Ti substituting for Ni at the coincidence interface of Si-terminated NiSi2(111) with O-terminated α-quartz SiO2(0001) (one impurity atom per 0.88 nm², near-coincidence match of 7:4 surface cells, in-plane rotation 19.1°, misfit accommodated by straining SiO<sub>2</sub> 2.4% and 2.4%) was studied in RPBE (remark: not checked against measurements; an idealized interface, with no sites tried inside the SiO2; the partner has distorted; the two sides sheared, so it depends on the coverage), where its segregation energy from its most stable form, off the lattice sites beside an empty Ni site, in bulk NiSi2 (negative if bound) (most stable site) equals -1.41 eV.